Compound & Symmetry & System & Functional & Volume per atom [Å³/atom] \\
\hline
HfSn2S5Se & Cm, no. 8 & -4.5% axial strain in the [001] direction & PET-MAD-S 1.6+D3(BJ) (machine-learned potential) & 23 \\